[r²SCAN] Zr₂NiP₂ (space group P6₃/mmc): rms displacement at 298 K (Zr, c) = 0.064 Å, rms displacement at 298 K (Zr, perpendicular to c) = 0.067 Å, rms displacement at 298 K (Ni, c) = 0.085 Å, rms displacement at 298 K (Ni, perpendicular to c) = 0.060 Å, rms displacement at 298 K (P, c) = 0.071 Å, rms displacement at 298 K (P, perpendicular to c) = 0.061 Å
[r²SCAN] Ca5Al6O14 (space group Cmc21): rms displacement at 298 K (Ca, a) = 0.095 Å, rms displacement at 298 K (Ca, b) = 0.093 Å, rms displacement at 298 K (Ca, c) = 0.084 Å, rms displacement at 298 K (Al, a) = 0.070 Å, rms displacement at 298 K (Al, b) = 0.069 Å, rms displacement at 298 K (Al, c) = 0.068 Å
[r²SCAN] LiSi₂N₃ (space group Cmc2₁): rms displacement at 298 K (Li, a) = 0.099 Å, rms displacement at 298 K (Li, b) = 0.094 Å, rms displacement at 298 K (Li, c) = 0.111 Å, rms displacement at 298 K (Si, a) = 0.052 Å, rms displacement at 298 K (Si, b) = 0.051 Å, rms displacement at 298 K (Si, c) = 0.050 Å
[r2SCAN+rVV10] BaYAgTe₂Se (space group Cmcm): rms displacement at 298 K (Y, a) = 0.092 Å, rms displacement at 298 K (Y, b) = 0.101 Å, rms displacement at 298 K (Y, c) = 0.099 Å, rms displacement at 298 K (Te, a) = 0.100 Å, rms displacement at 298 K (Te, b) = 0.098 Å, rms displacement at 298 K (Te, c) = 0.100 Å